DFT results

We ran HSE06 ΔSCF on r2SCAN+rVV10 geometries on a surface O atom (bonded to Si, and to Hf of the adsorbate; accepting an H bond from O; 0.6 Å below the adsorbate-free surface's top heavy atom) beside the adsorbed product of the step O-H* + O-Hf(NEtMe)3* → (O)2Hf(NEtMe)2* + HNEtMe (earlier: Hf(NEtMe)4 binds at O-H and loses NEtMe as HNEtMe) on a-SiO2 functionalized with OH at 4.1 groups/nm² (surface coverage 0.69 nm⁻²) (remark: its lab check passed, but had no case like this; one small patch, and a learned potential made the glass; the surface is metastable, as it has a lower form; the product may have lower forms) and found that its O 1s binding energy (referenced to the vacuum level of the adsorbate-free surface, calibrated to one measured line) is 537.14 eV and its XPS chemical shift of O 1s from the substrate component is -1.03 eV.